intermediate (IM) on the aqueous-phase pathway for Sc–O bond breaking by HCl in the ScCl2(H2O)-OSc(OH)2(H2O) cluster model of Sc2O3, 3 further explicit waters, etchant at 1 mol/L, its parts already together, a path on which the metal first binds the new group; at this point: with the bond whole and a new group other than water on the metal by ωB97M-V/SMD//B3LYP-D4 -> Sc-O Wiberg bond order (bond to the leaving group) 0.46, intrinsic atomic orbital charge on the central Sc 1.05 e, intrinsic atomic orbital charge on the leaving O -0.82 e